- orthorhombic Se₁₀Ta₃V (Amm2): r2SCAN meta-GGA density 5.116 g/cm3, average nearest-neighbor distance ⟨dNN⟩ 2.361 Å, unit cell dimension a 8.680 Å, unit cell dimension b 8.726 Å, c 11.86 Å, mean first-shell distance at the Se site 2.460 Å
- trigonal F₆Rb₂Sn (P3̄m1): DFT (PBE) density 4.086 g/cm3, average nearest-neighbor distance ⟨dNN⟩ 2.232 Å, unit cell dimension a 6.186 Å, c 4.949 Å, mean bond length between the Sn site and its 6 nearest neighbours 2.010 Å
- hexagonal C₂Re (P6₃/mmc): r2SCAN meta-GGA density 11.94 g/cm3, unit cell dimension a 3.174 Å, c 6.703 Å, mean bond length between the C site and its 3 nearest neighbours 2.117 Å
- PbZnI4 (P3m1): PBE+D3(BJ) density 5.997 g/cm3, average nearest-neighbor distance ⟨dNN⟩ 3.048 Å, unit cell dimension a 4.223 Å, c 13.99 Å, mean bond length between the Zn site and its 6 nearest neighbours 2.898 Å
- trigonal Al₄As₅In₂N (P3m1): DFT (PBEsol) density 4.501 g/cm3, average nearest-neighbor distance ⟨dNN⟩ 2.351 Å, unit cell dimension a 3.979 Å, c 19.54 Å, mean bond length between the In site and its 4 nearest neighbours 2.498 Å
- trigonal AlS₃Zr₂ (P3̄m1), at a pressure of 0.5 GPa: DFT (PBE) density 4.657 g/cm3, average nearest-neighbor distance ⟨dNN⟩ 2.566 Å, mean bond length between the Al site and its 12 nearest neighbours 3.153 Å
- tetragonal AsGePd₂Sr (I4mm): r2SCAN meta-GGA density 7.502 g/cm3, average nearest-neighbor distance ⟨dNN⟩ 2.692 Å, unit cell dimension a 4.392 Å, c 10.28 Å, mean bond length between the Ge site and its 5 nearest neighbours 2.528 Å
- cubic KBH4 (F-43m), -2% uniaxial strain along [110]: DFT (PBE) density 1.198 g/cm3, average nearest-neighbor distance ⟨dNN⟩ 1.491 Å, shortest center-to-vertex distance in the B coordination polyhedron 1.229 Å, first-shell B bond distance (max.) 1.230 Å, avg. transverse strain εT 0.535 %; vs experimental value: unstrained KBH4 (cubic, F-43m): density = 1.178 g/cm³
- CeO2 (I41/amd): DFT (PBEsol) density 5.392 g/cm3, c 11.66 Å; vs experimental value: CeO2 (cubic, Fm-3m): density = 7.3 g/cm³
- wurtzite MgTe (P6₃mc): DFT (PBE) density 3.660 g/cm3, unit cell dimension a 4.607 Å; vs experimental value: density = 3.85 g/cm³ (wurtzite), a = 4.53, c = 7.38 Å (wurtzite)
- tetragonal N₄SiTi₂ (I4̄2d): DFT (PBE) density 3.868 g/cm3, average nearest-neighbor distance ⟨dNN⟩ 1.791 Å, unit cell dimension a 6.977 Å, c 6.345 Å, mean bond length between the Ti site and its 4 nearest neighbours 1.979 Å
- rhombohedral CZr₃ (R3̄c): DFT (PBEsol) density 6.444 g/cm3, average nearest-neighbor distance ⟨dNN⟩ 2.284 Å, unit cell dimension a 5.672 Å, c 15.85 Å, mean bond length between the C site and its 6 nearest neighbours 2.284 Å